First-principles data

Task: estimate the VASP (PBEsol with hybrid band edges) result for Ge–35% Si alloy with gallium doping of 10^20.37 cm⁻³, grown at 900 °C under a hydrogen partial pressure of 10^−1.5 bar and post-annealed at 650 °C.
Answer: log10 p (cm^-3) 20.37 and acceptor depth 0.0204 eV